{"formula": "HgCd2S2Se", "sg": "R3m", "xc": "DFT-PBEsol", "wavenumber of the lowest-lying optical phonon at the Brillouin zone centre (negative if imaginary) [1/cm]": 25.30}
{"formula": "TiGe3C4", "sg": "R3m", "xc": "PET-OMat-S (machine-learned potential)", "heat of formation [eV atom⁻¹]": 0.28}
{"formula": "Hf2ZrN4", "sg": "C2/m", "xc": "DFT (r2SCAN)", "highest zone-center phonon frequency of the computed cell [1/cm]": 754.7, "alloy formation enthalpy from the C2/m parent compounds Hf3N4 and Zr3N4 [meV/atom]": 2.898}
{"formula": "Pb2GeSn", "sg": "R-3m", "xc": "PBEsol+SOC", "N(E) within ~0.2 eV of EF [states/eV per atom]": 0.177}
{"formula": "In2H2IBr3", "sg": "P3m1", "case": "on the lattice of Sc2H2IBr3", "xc": "DFT (LDA)", "N(E) within ~0.2 eV of EF [states/eV per atom]": 0.208}
{"formula": "Rb2NaGaI4", "sg": "P2/m", "case": "keeping the K2NaGaI4 lattice", "xc": "DFT-PBEsol", "remark": "without LO-TO splitting", "top zone-centre optical mode [1/cm]": 139}
{"formula": "CuAgB2S2Se2", "sg": "C2", "case": "-1.6% equibiaxial strain in (010)", "xc": "DFT (LDA)", "volume [Å³ per atom]": 15.6}
{"formula": "Au4SnSb", "sg": "C2/m", "xc": "DFT-PBEsol", "volume [Å³ per atom]": 20.6}